Calculations on tetragonal CuCo₂Al₃ (I4/mmm) with DFT (r2SCAN) yield a density of states within about 0.4 eV of the Fermi level of 0.471 states/eV per atom.
With DFT (PBEsol), we obtain for Li2RhGa (F-43m) (+2.4% biaxial strain in the (001) plane, other dimensions held) a mean distance to the nearest neighbour of 2.616 Å, a shortest distance from Li to its first shell of neighbours of 2.616 Å and a longest distance from Li to its first shell of neighbours of 2.616 Å.
With BEEF-vdW, we obtain for Rb2NbI6 (Fm-3m) a density of states within about 0.2 eV of the Fermi level of 1.192 states/eV per atom, a shear modulus (Hill average) of 4.16 GPa, a Young's modulus (Hill average) of 10.74 GPa, an elastic constant C11 of 11.82 GPa, an elastic constant C12 of 6.98 GPa and an elastic constant C44 of 5.96 GPa.
Calculations on Xe (Im-3m) (at 1.5 GPa) with G0W0+BSE yield a median energy of the optical transitions of 10.82 eV.
Calculations on cubic HfB₁₂ (Fm3̄m) with rSCAN yield a density of states within about 0.4 eV of the Fermi level of 0.093 states/eV per atom.
With DFT-LDA, we obtain for InAl2NAs2 (P3m1) (remark: doubtful: it includes the strain energy of another functional's geometry) an energy of formation of -0.33 eV per atom.
Calculations on orthorhombic HfZr₇ (Immm) (biaxial ε∥ = +2.4%, (100) plane) with DFT (r2SCAN) yield a density of states within about 0.2 eV of the Fermi level of 0.995 states/eV per atom, an energy relative to the unstrained cell of 17.10 meV/atom and a mean in-plane stress, positive in tension of 4.873 GPa.
Calculations on NbCrN (P4/nmm) (+1.6% biaxial strain in the (100) plane, other dimensions held) with DFT (r2SCAN) yield a mean distance to the nearest neighbour of 2.099 Å, a shortest distance from N to its first shell of neighbours of 2.067 Å and a longest distance from N to its first shell of neighbours of 2.381 Å.
Calculations on AcLaTl2Te3Se (C2/m) (-0.5% biaxial strain in the (001) plane) with hybrid DFT (HSE06) yield a computed smallest direct gap of 1.982 eV, a hole mass (harmonic mean over directions) of 0.282 m_e, an energy relative to the unstrained cell of 0.305 meV/atom and a mean in-plane stress, positive in tension of -0.254 GPa.
Calculations on VRuCo2 (P4/mmm) with DFT (r2SCAN) yield an elastic Debye temperature of 573.1 K.
With PET-MAD-S 1.6+D3(BJ) (machine-learned potential), we obtain for rhombohedral HgZnSSe (R3m) (biaxial ε∥ = +3%, (0001) plane) a lowest optical phonon at the zone centre (negative if imaginary) of 32.54 cm⁻¹.
Calculations on hexagonal Zr₃NbSe₈ (P6̄m2) with rev-vdW-DF2 yield an energy of formation of -1.12 eV per atom.
Calculations on Pb2Sn6Se7S (Cm) (+2% biaxial strain in the (010) plane) with r²SCAN+rVV10 yield a hole mass (harmonic mean over directions) of 0.236 m_e, an energy relative to the unstrained cell of 2.610 meV/atom and a mean in-plane stress, positive in tension of 0.739 GPa.
With SCAN+rVV10, we obtain for orthorhombic HfTeF₂ (Pmmn) (remark: doubtful: it includes the strain energy of another functional's geometry) an energy of formation of -2.63 eV per atom.
With DFT (PBEsol), we obtain for orthorhombic Hf₄Mn (Ibam) a density of states within about 0.2 eV of the Fermi level of 1.169 states/eV per atom, a spin polarisation near the Fermi level of -7.03 % and a largest spin moment on one atom of 0.693 μB.
With hybrid DFT (HSE06), we obtain for trigonal Pb₅Se₄Te (P3m1) a computed smallest direct gap of 1.184 eV.
With SCAN, we obtain for hexagonal close-packed Ru (biaxial ε∥ = +1.6%, (0001) plane) a density of states within about 0.2 eV of the Fermi level of 0.757 states/eV per atom, a mean Fermi velocity of 7.021 10⁵ m/s, an energy relative to the unstrained cell of 14.01 meV/atom and a mean in-plane stress, positive in tension of 10.34 GPa.
With hybrid DFT (HSE06), we obtain for tetragonal Nb₃Si₂ (P4/mbm) (biaxial ε∥ = -3%, (110) plane) a computed band gap of 0.00 eV.
With WC, we obtain for orthorhombic Co₃Pt₅ (Pmm2) (remark: doubtful: it includes the strain energy of another functional's geometry) an energy of formation of 0.03 eV per atom.
Calculations on coesite (SiO2) (C2/c) (-0.8% uniaxial strain along [001]) with hybrid DFT (HSE06) yield a longest distance from Si to its first shell of neighbours of 1.621 Å.
With r²SCANh, we obtain for rhombohedral Hg₃ZnSTe₃ (R3m) a computed band gap of 0.00 eV.
With DFT (PBEsol), we obtain for tetragonal WO₃ (P4/ncc) ([100] axis strained uniaxially by +3.6%) (remark: doubtful) a mean electron mass of 0.23 electron masses. When unstrained WO3 (P21/c) is measured, the electron mass is 0.9 m_e (298 K, approximate value).
With DFT (PBEsol), we obtain for monoclinic Mo₅Ru₃Ni₂ (Cm) a volume of 13.8 Å³ per atom.
Calculations on orthorhombic BeCdZnSe₃ (Imm2) ([010] axis strained uniaxially by -1.2%) with mBEEF yield a computed smallest direct gap of 2.076 eV.
Calculations on In3S4 (P-43m) with DFT (r2SCAN) yield an energy of formation of -0.63 eV per atom.
Calculations on trigonal Ba₂PbScTi₂O₉ (P3̄m1) with HSEsol yield a computed band gap of 0.00 eV.
With PET-OMAD-S (machine-learned potential), we obtain for InGa5BN7 (R3m) a volume of 11.2 Å³ per atom.
With DFT (r2SCAN), we obtain for orthorhombic Bi₂TeO₆ (Cmce) (at p = 6 GPa) a longest distance from Te to its first shell of neighbours of 1.933 Å and a change in volume of -4.482 %.
Calculations on orthorhombic Pb₂HgS₃ (Immm) with hybrid DFT (HSE06) yield a computed smallest direct gap of 1.627 eV.
With PET-OMat-S (machine-learned potential), we obtain for Ta8NiC4S8 (R-3m) (-0.5% biaxial strain in the (0001) plane) a volume of 15.2 Å³ per atom.
With OFR2, we obtain for cubic WMg₆ (Fm3̄m) an energy of formation of 0.35 eV per atom.
Calculations on rhombohedral RbCoS₂ (R3̄m) with hybrid DFT (HSE06) yield a computed band gap of 2.11 eV.